{"compound": "defective SrTiO3 in the perovskite structure with 1 O vacancy and 1 Ti-site Sr per 8 f.u.", "system": "lowest arrangement found, stress-free", "method": "r²SCAN+rVV10", "remark": "not checked against measurements", "energy relative to 0.875 perovskite SrTiO3 + 0.25 rock-salt SrO [meV per formula unit]": 372.6}